Calculated properties

zirconium oxide (ZrO₂) (P4₂/nmc), [100] axis strained by +2%, remaining dimensions unchanged by rigid-ion Morse (force field) (remark: doubtful: this method may have relaxed the cell to another structure than the given one) => energy relative to the unstrained structure 6.613 meV atom⁻¹, stress along the uniaxial loading direction (positive for tension) 9.378 GPa
Al₃PN₂ (Cmc2₁), -3% [001] uniaxial strain by GGA-PBE => energy relative to the unstrained structure 8.316 meV atom⁻¹, stress along the uniaxial loading direction (positive for tension) -6.470 GPa
tin zinc telluride (SnZnTe₂), freestanding sheet, biaxial in-plane strain ε = +3% by PET-MAD-S 1.6 (machine-learned potential) => energy relative to the unstrained structure 13.52 meV atom⁻¹, mean in-plane stress (σxx + σyy)/2 (negative in compression) 1.713 N/m
Mg2SnGeO6 (R3), +4.5% shear strain between [1-100] and [0001] by LDA => energy relative to the unstrained structure 5.457 meV atom⁻¹, τ 3.692 GPa
Cd₄BeSe₂Te₃ (Cm), -1% [001] uniaxial strain by PET-OMAD-S+D3(BJ) (machine-learned potential) => energy relative to the unstrained structure 0.274 meV atom⁻¹, stress along the uniaxial loading direction (positive for tension) -0.296 GPa
scandium aluminum oxide (ScAlO₃) (C2/m), -2.25% biaxial strain in (001), no Poisson relaxation by rigid-ion Morse (force field) => energy relative to the unstrained structure 17.06 meV atom⁻¹, mean in-plane stress σ∥ (positive = tensile) -12.37 GPa
SnGeSeS₃ (P1), -0.5% [001] uniaxial strain by SevenNet-0 (machine-learned potential) => energy relative to the unstrained structure 0.043 meV atom⁻¹, stress along the uniaxial loading direction (positive for tension) -0.094 GPa
zinc telluride (ZnTe) (P6₄22), +1.5% biaxial strain parallel to (0001) by LDA => energy relative to the unstrained structure 3.177 meV atom⁻¹, mean in-plane stress σ∥ (positive = tensile) 1.357 GPa